First-principles data

r2SCAN+U predicts that triclinic Sc3TiO6 (P-1) has a K/μ of 2.71, a longitudinal sound velocity v_L of 8.35 km s⁻¹, a transverse sound velocity of 4.16 km s⁻¹, an average acoustic velocity of 4.66 km s⁻¹, a Debye temperature (Θ_D) of 612 K and a lower limit of lattice thermal conductivity of 1.8 W m⁻¹ K⁻¹.